DFT results

| compound | space group | theory | result |
|---|---|---|---|
| monoclinic AgIIn2Po3 | #8 | r2SCAN+rVV10 | energy separation between the two highest valence bands 0.14 eV |
| Cs2PbMnCl6 | Fm-3m | r2SCAN+U+rVV10 | maximum spin moment within an atomic sphere 4.46 μ_B |
| Rb2K2Au2O | Immm | r²SCAN | electron effective mass 0.43 m₀ |
| hexagonal AgInZr | #194 | r²SCAN | σ_abs/V for a small spherical nanoparticle in water at λ = 400–700 nm 17 μm²/μm³; σ_abs/V for a small spherical nanoparticle in water at λ = 700–1350 nm 4.3 μm²/μm³ |